DFT results

crystal & space group & system & functional & result \\
\hline
Co$_{6}$Si$_{4}$Zr & P-6m2 & neutral Si vacancy (V$_\text{Si}$) (9-fold site), 33-site supercell & GGA-PBEsol & electronic DOS in a window of about ±0.4 eV centered on the Fermi energy 0.875 states/eV per atom \\
Na$_{2}$S$_{4}$SnZn & I-42m & - & HSE06 & volume per atom 25 Å3/atom \\
LiSSb(0 1 0) & P2$_{1}$/m & 10.9 Å thick film & r²SCAN & average nearest-neighbour interatomic distance 2.425 angstrom; distance between the top and bottom atomic planes of the slab 8.873 angstrom; shortest interatomic distance 2.386 angstrom \\
B$_{4}$Mn(0 1 0) & Pnnm & 10.7 Å thick film & PBEsol+DMFT & calculated band gap 0.0 eV \\